Cu2NiSiO4 in P2/m (-1.6% [001] uniaxial strain) was studied in AM05+U, where its magnetic moment per atom equals 0.25 Bohr magnetons per atom. MoW2B6 in R-3m was studied in r²SCAN (remark: doubtful: the cell and its end members may not have kept one structure), where its mixing energy relative to MoB2 and WB2 in the P6/mmm structure equals -8.040 meV per atom. Zr2VIn3 in R-3m (lattice fixed to that of Zr2VAl3) was studied in PET-OMat-S (machine-learned potential), where its lowest zone-centre optic mode frequency (negative when imaginary) equals 30.99 cm⁻¹. GaAl2P2Sb in Imm2 was studied in GGA-PBEsol, where its computed bandgap equals 0.70 eV. MnSi2 in P4/mmm was studied in rVV10, where its computed bandgap equals 0.00 eV. chalcopyrite CdGeP2 in I-42d was studied in GGA-PBEsol, where its lowest zone-centre optic mode frequency (negative when imaginary) equals 60.11 cm⁻¹. Within rev-vdW-DF2, Zr2SnS2Se4 in P3m1 is found to have a ΔH_f of -1.12 eV per atom. Within HISS, La4Ru4Si3Ge in I4mm is found to have an electronic DOS in a window of about ±0.4 eV centered on the Fermi energy of 0.540 states/eV per atom and a mixing energy relative to LaRuGe and LaRuSi in the P4/nmm structure of 0.394 meV per atom.